Calculated properties

When ordered Ga0.5In0.5N (P3m1, no. 156) is calculated with LDA, the volume is 13.1 Å^3/atom.